| crystal | space group | system | functional | remark | result |
|---|---|---|---|---|---|
| Mo3S3Se2Te | P3m1 | - | PET-OMAD-S+D3(BJ) (machine-learned potential) | - | average volume per atom 18 Å^3/atom |
| CaLu2NSb | P4/mmm | in the CaLa2SbN lattice | r2SCAN | - | mean nearest-neighbour (NN) spacing 2.701 Å; Lu-site bond length averaged over the 2 nearest neighbours 2.533 Å |
| F6NaPtRb | P312 | - | PBEsol | - | K0 22 GPa |
| AgCuGeS4Zn | I-4 | - | GAM | - | average volume per atom 21 Å^3/atom |
| BiInSr | P3m1 | - | PBEsol | - | isotropic shear modulus μ (Hill approximation) 12.57 GPa; E_VRH 33.32 GPa; elastic constant C11 58.80 GPa; elastic constant C12 24.52 GPa; elastic constant C13 25.62 GPa |
| Pb5S2Te3 | C2/m | - | r2SCAN | without LO-TO splitting | top zone-centre optical mode 207 1/cm |
| Al7N4Sb3 | R3m | - | PBEsol | - | formation enthalpy -0.6 eV atom⁻¹ |
| AlGa3Pd4Y2 | Amm2 | - | MACE-MPA-0 (machine-learned potential) | - | lowest zone-center optical phonon frequency (negative if imaginary) 44.68 1/cm |
| CuLiMgSn | F-43m | in the LiMgPtSn lattice | PBEsol | - | DOS within ~0.2 eV of EF 0.180 states/eV per atom; average band velocity magnitude at EF 8.240 10⁵ m/s; polarization-averaged intraband plasma energy 4.480 eV; bulk resistivity × MFP, directional mean 21.85 10⁻¹⁶ Ω m² |
| C3TaTi5 | P31m | - | HSE06 | - | DOS within ~0.2 eV of EF 0.587 states/eV per atom |
| In5Mg3Pd4 | P-43m | - | PET-OMat-S (machine-learned potential) | - | longitudinal acoustic velocity (polycrystalline average) 3.365 km/s; S-wave velocity of the polycrystalline material 1.066 km/s; θD from elastic constants 128.9 K |
| LiNbOsSi | F-43m | - | LDA | doubtful: the gap is so narrow that the bands may be crossed or inverted | theoretical band gap 0.1 eV |
| B3GaP4 | P3m1 | - | RPA@r2SCAN | - | formation enthalpy -0.3 eV atom⁻¹ |
| AlB3N4 | Cm | - | optB88-vdW | - | theoretical lowest direct bandgap 2.086 eV |
| Cd4MgSeTe4 | I-4m2 | - | r2SCAN | - | average volume per atom 34 Å^3/atom |
| Fe5Rh | C2/m | - | vdW-DF-C09 | - | total magnetic moment per atom 2.3 μB/atom |